Compound & System & Theory & Remark & Energy relative to AbC AbA stacking [meV per unit cell] & Interlayer spacing between the facing atomic planes [Å] & Electrostatic potential step (vacuum above minus below) [mV] \\
\hline
parallel bilayer of H-WTe2 on PtS2 in AbC CaC stacking & anion positions in capital letters, lowest plane first, strained to remove the lattice mismatch & r2SCAN+rVV10 & not checked against measurements & 74.37 & 3.950 & 127.5 \\